{"formula": "Ca2TiSiSe2O12", "sg": "C2", "xc": "MS1", "remark": "doubtful: it includes the strain energy of another functional's geometry", "ΔE_mix vs. P312 CaTiSeO6 and P312 CaSiSeO6 [meV/atom]": 5.894}